Computed values

formula, symmetry, case, theory, remark, result
Ti2NbC2N, I4mm, -, DFT-PBEsol, -, density 6.194 g/cm³; mean distance to the nearest neighbour 2.116 Å; lattice constant a 3.062 Å; lattice constant c 12.96 Å; mean distance from the Nb site to its 6 nearest neighbours 2.174 Å
trigonal MgZn2O3, "P-3m1, no. 164", -, LDA+U, doubtful: it includes the strain energy of another functional's geometry, energy relative to the P2/m order 4.844 meV/atom
monoclinic NbNiGe2Si2, "C2, no. 5", at 20 GPa, DFT-PBE, -, density of states within about 0.2 eV of the Fermi level 0.623 states/eV per atom
calcite-type NiCO3, -, -, DFT-PBE, -, net magnetic moment 0.00 μB per atom
orthorhombic ordered Mg0.75Zn0.25O, "Cmmm, no. 65", "+2.4% biaxial strain in the (001) plane, other dimensions held", HSE06+D3(BJ)-ATM, -, calculated smallest direct gap 4.926 eV
cubic SrHfO3, Pm-3m, -, DFT-PBE, -, bulk modulus 163 GPa
monoclinic Lu2GeSiO7, "Pm, no. 6", -, DFT-PBE, -, formation energy -2.93 eV per atom
ScB2N3, Cmcm, at 4 GPa, rev-vdW-DF2, -, volume 9.1 Å³ per atom
monoclinic Fe2PtPdNi2, "P2/m, no. 10", -, DFT-PBE, -, shortest distance from Pt to its first shell of neighbours 2.665 Å; longest distance from Pt to its first shell of neighbours 2.673 Å
orthorhombic ordered Hf0.25Zr0.75O2, "C222, no. 21", -, DFT-PBEsol, doubtful, hole mass (harmonic mean over directions) 1.138 m_e
cubic Mo3Si, "Pm-3n, no. 223", on the lattice of Cr3Si, revPBE, -, density of states within about 0.2 eV of the Fermi level 0.355 states/eV per atom
rhombohedral CuNbO3, "R3c, no. 161", -, SevenNet-0 (machine-learned potential), without LO-TO splitting, highest zone-center phonon frequency 781 cm⁻¹
tetragonal Ta2Ag, "I4/mcm, no. 140", -, EAM (force field), -, elastic constant C44 65.79 GPa; Poisson's ratio (Hill average) 0.377
ordered Sn0.5Ge0.5S0.5Se0.5, -, "2D sheet, +1% biaxial strain in its plane", HSEsol, doubtful, ionization potential 5.04 eV
ZrTaC2, P3m1, -, PET-OMat-S (machine-learned potential), -, formation energy -0.82 eV per atom
trigonal HfZrGeO6, "P3m1, no. 156", -, DFT-PBE, -, lowest optical phonon at the zone centre (negative if imaginary) 36.28 cm⁻¹; mean electronic relative permittivity 6.138; long-wavelength refractive index (mean over directions) 2.478; birefringence (extraordinary less ordinary index) -0.061
monoclinic TaNb2AsO10, "Pm, no. 6", at 12 GPa, DFT-r2SCAN, -, hole mass (harmonic mean over directions) 1.579 m_e
tetragonal Pr2AuO4, "I4/mmm, no. 139", -, DFT-PBEsol, -, density 9.153 g/cm³; mean distance to the nearest neighbour 2.224 Å; lattice constant a 4.106 Å; lattice constant c 11.68 Å; mean distance from the Pr site to its 4 nearest neighbours 2.352 Å
orthorhombic ordered Hf0.5Zr0.5N, "Pmma, no. 51", -3.6% biaxial strain in the (010) plane, DFT-r2SCAN, -, volume 11.2 Å³ per atom
CaSrHf2O6, Amm2, -, SevenNet-l3i5 (machine-learned potential), -, lowest optical phonon at the zone centre (negative if imaginary) 40.09 cm⁻¹
monoclinic InCu7O4, "C2/m, no. 12", -, DFT-r2SCAN, -, hole mass (harmonic mean over directions) 1.520 m_e
tetragonal RhCuAl4, "P4/mmm, no. 123", at 10 GPa, PET-OMat-S (machine-learned potential), -, volume 15.4 Å³ per atom
trigonal PbSbAsO6, "P-31c, no. 163", +2.4% biaxial strain in the (0001) plane, DFT (LDA), -, volume 13.6 Å³ per atom
MoSe2, -, "2D sheet, -0.5% biaxial strain in its plane", GFN1-xTB (tight binding), -, lowest optical phonon at the zone centre (negative if imaginary) 141.3 cm⁻¹
rhombohedral ZnGeN2, "R3m, no. 160", "+2% uniaxial strain along [0001], other dimensions held", PET-OMAD-S+D3(BJ) (machine-learned potential), -, lowest optical phonon at the zone centre (negative if imaginary) 115.8 cm⁻¹
trigonal CoNi2Cu, "P3m1, no. 156", -, DFT (LDA), doubtful: it includes the strain energy of another functional's geometry, formation energy 0.06 eV per atom
HfZrSi2O8, I-4, -2% uniaxial strain along [001], PET-MAD-S 1.6 (machine-learned potential), -, volume 9.7 Å³ per atom
monoclinic ordered In0.5Al0.125Ga0.375P0.75As0.25, "Pm, no. 6", -, HSE06@PBE, -, calculated band gap 0.83 eV
orthorhombic SnHfSe4, "Cmmm, no. 65", -, DFT-PBE, -, lattice constant a 9.004 Å; lattice constant b 9.207 Å; lattice constant c 3.982 Å; density 6.167 g/cm³; mean distance to the nearest neighbour 2.668 Å
monoclinic Pd3Ni5Si8, "Pm, no. 6", +3% biaxial strain in the (010) plane, MACE-MPA-0 (machine-learned potential), -, volume 13.3 Å³ per atom
trigonal ordered Sn1.5Ge0.5C, "P3m1, no. 156", -, DFT-PBEsol, -, volume 19.5 Å³ per atom
monoclinic Sr4VFe8O17, "C2, no. 5", -, PBE+U, -, volume 13.0 Å³ per atom